Ca₂Ni₂Ga₃ (1 0 0) (space group C2/m, #12), 13.4 Å thick film by PBEsol => vacuum work function 3.25 eV
BaLa₂O₄ (space group Fd-3m, #227), Y-for-La substitution, substituted fraction x = 1/8 by vdW-DF3-opt1 => theoretical largest E_g near the Fermi energy 3.388 eV, theoretical highest occupied to lowest unoccupied eigenvalue gap 3.388 eV
Ti₃Ru₂Fe (space group P4/mmm, #123), Mn-for-Ru substitution, x_Mn = 25% by r²SCAN (remark: doubtful: the average over energy may be far from the value at the Fermi level itself, and can even change the other way) => density of electronic states g(E) within roughly 0.4 eV on either side of the Fermi level 0.358 states/eV per atom
Ta₂NbIn₂Se₆ (space group C2, #5), Pb-for-Ta substitution, substituted fraction x = 1/6 by PBEsol => ΔE_sub 3.57 eV
Rh2NiAl (space group Fm-3m), (110) surface, 8.3 Å film by LDA => net spin moment 0.29 μB/atom
Na₃Tl₂Br₅ (space group C2/m, #12), neutral missing Br atom (4-fold site), supercell size: 30 atoms by r2SCAN+rVV10 => cell spin magnetic moment 1 Bohr magnetons, highest spin magnetic moment among all atomic sites 0.137 Bohr magnetons
FeTeO₃F (space group P2₁/c, #14) by HSE06 (remark: not the ground state) => theoretical largest E_g near the Fermi energy 3.388 eV, theoretical highest occupied to lowest unoccupied eigenvalue gap 3.388 eV, highest spin magnetic moment among all atomic sites 4.167 Bohr magnetons
ZrAgZn₂ (space group P4/mmm, #123), W-for-Zr substitution, substituted fraction x = 1/8 by PBEsol => density of electronic states g(E) within roughly 0.4 eV on either side of the Fermi level 0.504 states/eV per atom